Compound & Case & Theory & Remark & Result \\
\hline
C adatom on a freestanding 2H-MoTe$_{2}$ monolayer & - & DFT-HSE06 & the same atoms are lower as another defect; such sites, shapes and spins missed their lab check & total spin magnetization for charge state +2 0.0 μB; nearest-neighbor C–Mo distance in charge state +2 2.02 Å; height of the C atom above the outermost atomic plane (q = +2) 0.10 Å; Q$_{B}$(C) at q = +2 -1.22 e; total spin magnetization for charge state +1 1 μB; nearest-neighbor C–Mo distance in charge state +1 2.03 Å \\
interstitial C near the interface of SiO2 on the polar faces of 4H-SiC & 6.8 Å into the 4H-SiC from interface 1, the Si face, (0001), of 4H-SiC against SiO2, bonded to 1 C + 2 Si at charge +2, bonded to 1 C + 3 Si at charge -2 & DFT-HSE06 & one site in one model & total spin magnetisation in charge state +2 0.00 μB; shortest bond length of the C atom, to C, charge state +2 1.257 Å; IAO atomic charge of C for the defect in charge state +2 -0.27 e \\